Crystal & Space group & System & Functional & Remark & Result & experiment \\
\hline
KNa$_2$P & Pmmn & (010) surface plane, 6.4 Å film & r2SCAN & - & γ$_{surf}$ 0.34 J/m^2 & - \\
Ag$_2$SiAs$_2$ & I-42d & (110) surface plane, 14.4 Å film & vdW-DF3-opt2 & - & electron affinity χ 4.24 eV & - \\
WMo$_{11}$ & Immm & neutral vacant Mo site ($\mathrm{Va_{Mo}}$) (site 2 of 5), 24-atom cell & mBEEF & - & DOS near E$_F$ (about ±0.4 eV) 0.651 states/eV per atom & - \\
Rh2O3(II)-type Ga$_2$O$_3$ & - & (100) surface plane, 14.7 Å film & HSE06 & - & calculated bandgap energy 4.07 eV & bulk Ga2O3 (β, C2/m): optical gap = 4.7 eV (single crystal, (100) face, UV transmission) \\
PtPd$_6$Ag & P4/mmm & neutral vacant Pd site ($\mathrm{Va_{Pd}}$) (next to 2 Ag, 8 Pd and 2 Pt), 32-atom cell, from the pure elements & r2SCAN & - & E$_{form}$ 1.22 eV & - \\
Na$_3$Cu$_2$SbO$_6$ & C2/m & substitutional Bi impurity at the Cu site ($\mathrm{Bi_{Cu}}$), 1 in 6 & r2SCAN & not the ground state & cell spin magnetic moment 4 μ_B; maximum spin magnetic moment on a single atom 0.633 μ_B & - \\
CdClI & P21/m & sheet, 2 layers & MVS & - & electron affinity χ 3.12 eV & - \\
Sb2Te3 & P-3m1 & - & PBEsol+D3(BJ) & - & calculated bandgap energy 0.25 eV & Sb2Te3 (R-3m): band gap = 0.3 eV (300 K) \\
CdZn$_3$S$_2$Te$_2$ & P3m1 & substitutional Se impurity at the Te site ($\mathrm{Se_{Te}}$) (site 1 of 2), 1 in 8 & PET-OMat-S (machine-learned potential) & - & substitutional energy -0.52 eV & - \\
HfTa$_2$Co$_4$Ge$_2$Si$_2$ & Immm & - & PET-OMat-S (machine-learned potential) & - & transverse elastic wave velocity in the polycrystal 3.152 km/s; Debye characteristic temperature from elastic data 436.1 K & - \\
MgCdSSe & P4/mmm & - & r2SCAN & - & formation energy from the elements -1.10 eV per atom & - \\
SiTe$_2$ & C2/c & substitutional Al impurity at the Si site ($\mathrm{Al_{Si}}$), 1 in 12 & rVV10 & - & calculated energy separation between the highest filled and lowest empty states 0.000 eV & - \\
AgIn$_3$P$_2$Te$_2$ & P-4m2 & substitutional Ge impurity at the In site ($\mathrm{Ge_{In}}$) (next to 2 P and 2 Te), 1 in 12 & PBEsol & - & calculated energy separation between the highest filled and lowest empty states 0.000 eV & - \\
Pd$_5$AuCu$_2$ & I4/mmm & substitutional Cd impurity at the Cu site ($\mathrm{Cd_{Cu}}$), 12.5% Cd & vdW-DF-cx & - & DOS near E$_F$ (about ±0.4 eV) 0.859 states/eV per atom & - \\
Ta4PdIr11 & P4/mmm & middle pair & HSE06 & doubtful: it includes the strain energy of another functional's geometry & pair interaction energy (negative = attractive) 0.098 eV & - \\
Ta$_6$SbAs$_8$P$_3$ & Cm & middle pair & r2SCAN & - & DOS near E$_F$ (about ±0.4 eV) 0.135 states/eV per atom & - \\
LiCrSe$_2$ & R-3m & (11-20) surface plane, 7.3 Å film & r²SCAN+rVV10 & - & magnetic moment per atom 0.75 μB/atom & - \\
Mn$_2$B & I4/mcm & (101) surface plane, 4.7 Å film & r2SCAN & doubtful: it includes the strain energy of another functional's geometry & γ$_{surf}$ 1.94 J/m^2 & - \\
La$_{12}$PdAuIn$_4$ & P-62m & - & HSE06 & - & elastic tensor component C$_{33}$ 46.72 GPa; elastic tensor component C$_{44}$ 21.90 GPa; Γ-point frequency of the computational cell's topmost phonon branch 126.2 cm⁻¹; polycrystalline Poisson's ratio ν (Hill average) 0.315; longitudinal wave velocity of the polycrystalline aggregate 2.942 km/s; transverse elastic wave velocity in the polycrystal 1.528 km/s & - \\
Ru$_3$P$_2$ & P-3m1 & - & HSE06 & - & DOS near E$_F$ (about ±0.4 eV) 0.354 states/eV per atom & - \\
La$_3$Ni$_7$Cu$_2$ & C2/m & - & SevenNet-0 (machine-learned potential) & without LO-TO splitting & highest-frequency Γ mode without LO–TO splitting 239 cm⁻¹ & - \\
LaYPS & R3m & (11-20) surface plane, 6.1 Å film & HSEsol+SOC & - & calculated bandgap energy 0.00 eV & - \\
LaO$_2$ & C2/m & - & PBEsol & - & calculated bandgap energy 3.37 eV & - \\
Ca4Mg & P-421c & (110) surface, 19.9 Å film & HSE06 & - & workfunction 2.66 eV & - \\